We ran r2SCAN on Pa₅LiS₈ (C2) and found that its number of 6d electrons per protactinium atom in filled states is 2.6, its number of 5f electrons per protactinium atom in filled states is 1.9, its DOS-weighted average of E − E_F over occupied Pa 5f states is -1.25 eV, its number of 3p electrons per sulfur atom in filled states is 4.3 and its DOS-weighted average of E − E_F over occupied S 3p states is -4.71 eV.